First-principles data

| compound | symmetry | case | functional | substitution energy [eV] |
|---|---|---|---|---|
| HfCo2Si2 | I4/mmm | substitutional lanthanum impurity at the hafnium site (La_Hf), 1 in 5 | r²SCAN+rVV10+SOC | 0.98 |